Simulation summary

At the HSE level, chlorine substituting for oxygen in amorphous InGaZnO$_{4}$ generated with a cooling rate of 3 K/ps (nearest neighbors of the original O atom: Ga (1.85 Å), Zn (1.96 Å), In (2.16 Å), In (2.38 Å)) (remark: a learned potential made the glass; not checked against measurements; one site in one model) shows a (1+/1-) charge transition level below the CBM of -0.75 eV.